{"formula": "low-density a-InGaZnO4 (ρ = 5.24 g/cm³)", "case": "O atom (bonded to 1 In, 1 Ga and 1 Zn; 2.84 Å from the defect) at an O vacancy holding one H (charge +1; as H on metal; the missing O was bonded to 1 In, 1 Ga and 1 Zn; nearest metals Ga at 1.5 Å, Zn at 2.4 Å, In at 3.3 Å, Zn at 3.4 Å and Zn at 3.4 Å)", "xc": "r²SCAN", "remark": "not checked against measurements; a learned potential made the glass; without the cell's charged background, about 0.2 eV higher per unit of positive charge; with the core hole its sign may differ", "initial-state O 1s core-level binding energy shift relative to the O average in the defect-free film [eV]": -0.20, "initial-state O 1s core-level binding energy shift relative to the same atom in the defect-free structure [eV]": 0.08}